Crystal	Case	Method	Remark	Result
amorphous In-Ga-Zn oxide (In:Ga:Zn = 1:3:6)	Ga atom (bonded to 4 O; 3.20 Å from the defect) at interstitial H (charge -1; as a hydroxyl; nearest metals Ga at 2.3 Å, Zn at 2.4 Å, Zn at 2.7 Å, Zn at 2.8 Å and In at 3.0 Å)	HSE06 on r²SCAN geometries	such values missed their lab check; a learned potential made the glass; metals trap two of the electrons, and in HSE06 such forms are almost never as stable as charge +1	⁷¹Ga quadrupole coupling constant (C_Q) 22.6 MHz
InGaZnO$_{4}$ in a low-density amorphous state at 5.24 g/cm³	Ga atom (bonded to 4 O; 2.99 Å from the defect) at interstitial H (charge -1; as H on metal; nearest metals Zn at 1.6 Å, Zn at 1.7 Å, Ga at 3.0 Å, In at 3.1 Å and Zn at 3.1 Å)	LAK on r²SCAN geometries	such values missed their lab check; a learned potential made the glass; usually not the lowest form at this charge; includes a lasting rearrangement of the glass	⁷¹Ga quadrupole coupling constant (C_Q) 19.3 MHz
amorphous InGaO_x (In/Ga = 1/1)	Ga atom (neighbours O at 1.86, 1.86, 1.90, 1.91 and 2.13 Å; nearest metal In at 2.99 Å; 3.01 Å from the defect) at an O vacancy (charge +2; the missing O was bonded to 1 In and 2 Ga; nearest metals Ga at 1.7 Å, Ga at 1.8 Å, In at 2.1 Å, Ga at 3.0 Å and Ga at 3.2 Å)	r²SCAN	such values missed their lab check; a learned potential made the glass	⁷¹Ga quadrupole coupling constant (C_Q) 7.8 MHz; quadrupole asymmetry parameter η 0.78
amorphous GaZnO_x (Ga/Zn = 1/1)	Ga atom (bonded to 4 O; 3.25 Å from the defect) at interstitial H (charge -1; as H on metal; nearest metals Zn at 1.7 Å, Zn at 1.9 Å, Ga at 2.4 Å, Ga at 3.2 Å and Zn at 3.3 Å)	LAK on r²SCAN geometries	such values missed their lab check; a learned potential made the glass; usually not the lowest form at this charge	⁷¹Ga quadrupole coupling constant (C_Q) 21.9 MHz
amorphous oxide with a metal composition of In:Ga:Zn = 3:2:1	Ga atom (bonded to 4 O; 2.98 Å from the defect) at interstitial H (charge -1; as a hydroxyl; nearest metals Zn at 2.5 Å, Ga at 2.5 Å, In at 2.7 Å, In at 2.8 Å and Ga at 3.0 Å)	LAK on r²SCAN geometries	such values missed their lab check; a learned potential made the glass; metals trap two of the electrons, and in HSE06 such forms are almost never as stable as charge +1	⁷¹Ga quadrupole coupling constant (C_Q) -14.5 MHz
amorphous oxide with a metal composition of In:Ga:Zn = 1:1:4	Ga atom (bonded to 4 O; to 5 O without the defect; 3.43 Å from the defect) at an O vacancy holding one H (charge -1; as H on metal; the missing O was bonded to 1 Ga and 3 Zn; nearest metals Ga at 1.7 Å, Zn at 2.0 Å, Zn at 2.5 Å, Zn at 2.6 Å and Zn at 3.3 Å)	r²SCAN	such values missed their lab check; a learned potential made the glass; it may ionize in a larger cell; metals trap two of the electrons, and in HSE06 such forms are almost never as stable as charge +1; includes a lasting rearrangement of the glass	⁷¹Ga quadrupole coupling constant (C_Q) -21.1 MHz; quadrupole asymmetry parameter η 0.39
amorphous In-Ga-Zn oxide (In:Ga:Zn = 2:2:1)	Ga atom (bonded to 4 O; 3.90 Å from the defect) at interstitial H (charge -1; as H on metal; nearest metals In at 1.8 Å, In at 1.9 Å, Ga at 2.7 Å, Ga at 3.2 Å and In at 3.4 Å)	LAK on r²SCAN geometries	such values missed their lab check; a learned potential made the glass; usually not the lowest form at this charge	⁷¹Ga quadrupole coupling constant (C_Q) -19.0 MHz
amorphous Ga-Zn oxide (Ga:Zn = 2:1)	Ga atom (bonded to 4 O; 3.78 Å from the defect) (the lower in coupling of 2 such) at an O vacancy (charge 0; the missing O was bonded to 3 Ga; nearest metals Ga at 1.4 Å, Ga at 1.6 Å, Ga at 2.3 Å, Zn at 3.2 Å and Ga at 3.3 Å)	r²SCAN	such values missed their lab check; a learned potential made the glass	⁷¹Ga quadrupole coupling constant (C_Q) 19.2 MHz; quadrupole asymmetry parameter η 0.43
amorphous Ga-Zn oxide (Ga:Zn = 1:2)	Ga atom (bonded to 4 O; to 5 O without the defect; 2.09 Å from the defect) at an O vacancy (charge +2; the missing O was bonded to 1 Ga and 3 Zn; nearest metals Ga at 2.1 Å, Zn at 2.2 Å, Zn at 2.4 Å, Zn at 3.1 Å and Zn at 3.1 Å)	r²SCAN	such values missed their lab check; a learned potential made the glass	⁷¹Ga quadrupole coupling constant (C_Q) 18.4 MHz; quadrupole asymmetry parameter η 0.56
amorphous InGaO_x (In/Ga = 1/5)	Ga atom (bonded to 5 O at 1.85 to 2.06 Å), quenched structure 2, no defects	r²SCAN with semicore states	such values missed their lab check; a learned potential made the glass	⁷¹Ga quadrupole coupling constant (C_Q) -22.1 MHz
amorphous Ga$_{2}$O$_{3}$ (a-Ga$_{2}$O$_{3}$)	Ga atom (bonded to 4 O at 1.77 to 1.87 Å), quenched structure 4, no defects	r²SCAN	such values missed their lab check; a learned potential made the glass	⁷¹Ga quadrupole coupling constant (C_Q) -25.5 MHz; quadrupole asymmetry parameter η 0.49
amorphous InGaO_x (In/Ga = 3/1)	Ga atom (bonded to 4 O at 1.83 to 1.88 Å), quenched structure 4, no defects	r²SCAN with semicore states	such values missed their lab check; a learned potential made the glass	⁷¹Ga quadrupole coupling constant (C_Q) 15.3 MHz